With optB88-vdW on rev-vdW-DF2 geometries, we obtain for an ordered monolayer of the carboxylic acid C5H10O2 (R-COOH → RCOO* + ½ H2, R = butyl) on bare CoSi2(111), ending in a Si-Co-Si trilayer (remark: this kind of calculation missed its lab check; at one density or more, includes a rearrangement of the surface) an optimal packing density among 3.28, 4.1 and 5.47 (lowest energy per molecule) of 4.10 molecules/nm².
Calculations on a Ga atom (bonded to 4 O; 3.30 Å from the defect) at an O vacancy holding one H (charge -1; as H on metal; the missing O was bonded to 1 In, 1 Ga and 1 Zn; nearest metals In at 1.6 Å, Zn at 1.9 Å, Ga at 2.1 Å, Ga at 3.1 Å and Ga at 3.3 Å) in amorphous 1:2:1 indium-gallium-zinc oxide with DFT (r2SCAN) (remark: such values missed their lab check; a learned potential made the glass; it may ionize in a larger cell; metals trap two of the electrons, and in HSE06 such forms are almost never as stable as charge +1; includes a lasting rearrangement of the glass; the sign means little, as η is near 1) yield a C_Q (e²qQ/h) of ⁷¹Ga of -8.1 MHz and an electric-field-gradient (EFG) asymmetry η of 0.93.
With DFT (r2SCAN), we obtain for an extra Ag atom in amorphous SiOₓ with x = 1.5 (charge -1, mean over cells' lowest sites) (remark: the glass is a bond-switching model) a total magnetic moment of 0.0 μB.
With r2SCAN+rVV10, we obtain for the band of the antisymmetric N-H stretch of hydrogen-bonded NH2 bonded to Hf and Si (one mode per cell) at the reacting site before the step N-HfCl3* + N2H4 → N-HfCl2(NHNH2)* + HCl (earlier: HfCl4 binds at N-H and loses Cl as HCl) on (0001) face of beta-Si₃N₄ carrying 6.0 NH₂ sites and 6.0 NH sites per nm² (supercell cross-section 1.5 nm²) (remark: such values missed their lab check in r2SCAN+rVV10; rough for a hydrogen-bonded group) an anharmonic vibrational frequency in the Morse approximation of 3301 1/cm.
With DFT (r2SCAN), we obtain for a Ga atom (bonded to 4 O; 3.05 Å from the defect) at an O vacancy (charge +2; the missing O was bonded to 3 In; nearest metals In at 2.0 Å, In at 2.3 Å, In at 2.4 Å, Ga at 3.1 Å and Ga at 3.4 Å) in amorphous In-Ga-Zn oxide (In:Ga:Zn = 3:2:1) (remark: such values missed their lab check; a learned potential made the glass) a C_Q (e²qQ/h) of ⁷¹Ga of -11.6 MHz and an electric-field-gradient (EFG) asymmetry η of 0.75.
With DFT (r2SCAN), we obtain for a defect pair of a substitutional O impurity at the P site and a substitutional Sn impurity at the In site in zinc blende indium(III) phosphide (F4̄3m) (charge 0, C3v symmetry, local vibrational mode: the highest of 2, 2-fold degenerate) a Δω_harm (¹⁶O → ¹⁸O at the defect O) of -21.7 1/cm.
Calculations on an N atom (bonded to 2 C and Mo) of intact adsorbed Mo(NMe2)4 on bare Mo(110) slab (coverage 0.89 × 10¹⁴ cm⁻²) with r2SCAN ΔSCF on r2SCAN+rVV10 geometries (remark: not checked against measurements; partly dissociated, with a bond stretched by over 18%) yield a core-level N 1s binding-energy shift (relative to N bonded to 2 C and Mo in gaseous Mo(NMe2)4, after adding the adsorbate-free surface's work function) of -0.51 eV, an initial-state part of the N 1s shift (relative to N bonded to 2 C and Mo in gaseous Mo(NMe2)4, after adding the adsorbate-free surface's work function) of 1.72 eV and a final-state (screening) part of the N 1s shift (relative to N bonded to 2 C and Mo in gaseous Mo(NMe2)4, after adding the adsorbate-free surface's work function) of -2.23 eV.
Calculations on an O atom (bonded to 4 Zn; 3.14 Å from the defect) at an O vacancy (charge 0; the missing O was bonded to 1 Ga and 3 Zn; nearest metals Ga at 1.5 Å, Zn at 1.6 Å, Zn at 2.7 Å, Zn at 2.8 Å and Zn at 3.1 Å) in Ga-Zn-O in the amorphous phase (Ga:Zn at. ratio 1:5) with DFT (r2SCAN) (remark: such values missed their lab check; a learned potential made the glass) yield a ¹⁷O quadrupole coupling C_Q (eQV_zz/h) of -1.54 MHz and an electric-field-gradient (EFG) asymmetry η of 0.75.